First-principles data

Compound & Space group & System & Functional & Remark & Highest zone-center phonon frequency [cm-1] \\
\hline
ordered GaP$_{0.5}$As$_{0.5}$ & Cm & (010)-plane biaxial strain: +2% & DFT-PBEsol & without LO-TO splitting & 346 \\
CaPt2GaPb & P4/nmm & - & DFT-PBEsol & without LO-TO splitting & 205 \\
GdAuOSe & P4/nmm & - & DFT-PBEsol & without LO-TO splitting & 474 \\
AgAl$_2$S$_3$I & Cm & - & PET-OMat-S (machine-learned potential) & without LO-TO splitting & 445 \\
FeCu7 & Fm-3m & - & DFT-PBEsol & not the ground state; without LO-TO splitting & 275 \\
VCrPt6 & P-6m2 & - & MACE-MPA-0 (machine-learned potential) & without LO-TO splitting & 180 \\
MgSc2Se4 & P-42m & - & DFT-PBEsol & without LO-TO splitting & 296 \\
ordered In$_{0.5}$Al$_{0.5}$Se & P4/mmm & - & optPBE-vdW & without LO-TO splitting & 151 \\
TaAu2 & Immm & - & EAM (force field) & doubtful: it relaxed to a cell whose proportions differ from the given one's by over 8%; without LO-TO splitting & 101 \\
Al$_4$NP$_2$As & Pmm2 & - & SevenNet-l3i5 (machine-learned potential) & without LO-TO splitting & 471 \\
C$_3$H$_6$N$_2$S & P2$_1$/c & - & HSE06+D3(BJ) & doubtful: the cells may differ in a second way, such as a distortion that only some of them made, so their differences needn't come from the stated change; without LO-TO splitting & 3608 \\
CaInAsS & R3m & - & PET-MAD-S 1.6 (machine-learned potential) & without LO-TO splitting & 286 \\
Co$_2$CuAl$_4$ & I4/mmm & - & EAM (force field) & without LO-TO splitting & 292 \\
TiIrO$_3$ & R$\bar{3}$m & - & DFT-PBEsol & without LO-TO splitting & 795 \\
Zr3Rh2Pt & P4/mmm & - & DFT-PBEsol & without LO-TO splitting & 192 \\
Ba$_2$TlPCl$_2$ & P$\bar{6}$m2 & - & rev-vdW-DF2 & without LO-TO splitting & 245 \\
Sr$_2$SnCl$_8$ & C2/m & - & PET-MAD-S 1.6+D3(BJ) (machine-learned potential) & without LO-TO splitting & 359 \\
LaIn2O4 & Cmcm & - & SevenNet-0 (machine-learned potential) & without LO-TO splitting & 397 \\
MnIr2 & Cmcm & - & SevenNet-0 (machine-learned potential) & not the ground state; without LO-TO splitting & 221 \\
Ti$_3$VO$_8$ & C222 & - & PET-OMat-S (machine-learned potential) & without LO-TO splitting & 775 \\
VWAs$_2$ & Pmc2$_1$ & - & DFT-PBEsol & without LO-TO splitting & 328 \\
Sr$_3$Au$_2$Fe$_2$O$_5$Se$_2$ & I4/mmm & - & PET-OMat-S (machine-learned potential) & without LO-TO splitting & 700 \\
Fr$_2$TeCl$_6$ & Fm$\bar{3}$m & - & DFT-PBEsol & without LO-TO splitting & 277 \\
LiNbTe$_2$ & P6$_3$/mmc & - & DFT-PBEsol & without LO-TO splitting & 348 \\
Ti$_2$SiN & R$\bar{3}$m & - & DFT-PBEsol & without LO-TO splitting & 628 \\
HfTaCoSi2 & I-4m2 & - & SevenNet-0 (machine-learned potential) & without LO-TO splitting & 534 \\
Zr3Pd5 & P4/mmm & - & PET-OMAD-S (machine-learned potential) & without LO-TO splitting & 202 \\
Ba$_2$ScBiZr$_2$O$_9$ & Cmmm & - & MACE-MPA-0 (machine-learned potential) & without LO-TO splitting & 736 \\
LuAg$_5$ & C2/m & - & DFT-PBEsol & without LO-TO splitting & 156 \\
CTe$_2$ & Cmce & at 1.5 GPa & r2SCAN+D3(BJ) & without LO-TO splitting & 1089 \\
HfZr$_5$Se$_6$ & P$\bar{6}$2m & - & SevenNet-0 (machine-learned potential) & without LO-TO splitting & 223 \\
C$_{26}$H$_{10}$N$_4$Se$_4$ & P$\bar{1}$ & - & SevenNet-0+D3(BJ) (machine-learned potential) & without LO-TO splitting & 3309 \\